Calculated properties

When a substrate-free TiO2 film (tetragonal rutile, P42/mnm) with (101) orientation and 6 layers of cations (2×1 surface unit cell, area 50 Å², HF adsorbed on both sides, 2 on each) is calculated with r²SCAN+rVV10 (remark: not checked against measurements; these methods wrongly put other TiO2 phases below rutile), the energy above the bulk rutile polymorph (P42/mnm) plus free HF at 0 K is 41.8 meV per cation.